DFT results

With r2SCAN+rVV10, we obtain for C8H20N2O9 [C2/c] a number of electrons in occupied 2p states per C atom of 2.5, a normalized first moment of the occupied C 2p projected density of states about the VBM of -4.96 eV, a number of electrons in occupied 1s states per H atom of 0.6, a normalized first moment of the occupied H 1s projected density of states about the VBM of -5.61 eV, a number of electrons in occupied 2p states per O atom of 4.7 and a normalized first moment of the occupied O 2p projected density of states about the VBM of -3.42 eV.